Crystal	Space group	Functional	Lightness (L*)	Color coordinate a*	Colour coordinate b*	CIELAB chroma C*
tetragonal In4La3Sr	P4/mmm, No. 123	r2SCAN	84	-4	5	6
tetragonal AlSi2Y2	P4/mbm, No. 127	r2SCAN	77	0.00	-3	3
orthorhombic Ag3BaSr	Cmcm, No. 63	r2SCAN	81	0.00	3	3
monoclinic Ge2PtTi2	C2/m, No. 12	r2SCAN	77	1	3	3
Li2Ce2Ge3	Cmcm	r2SCAN	74	-1	1	1
monoclinic Cu2GaY2	C2/c, No. 15	r2SCAN	82	-1	17	17
BaNiSn2	Cmmm	r2SCAN	72	0.00	7	7
Cu2Si2AsP3	C2	r2SCAN	49	14	-19	24
MgNi2IrB	P4/mmm	r2SCAN	80	-1	5	5
tetragonal AgAl3La4	P4/mmm, No. 123	r2SCAN	82	2	-3	3
tetragonal Bi2CSc4	I4/mmm, No. 139	r2SCAN	66	0.00	-5	5
orthorhombic Al3MoNb12	Pmmm, No. 47	r2SCAN	83	0.00	4	4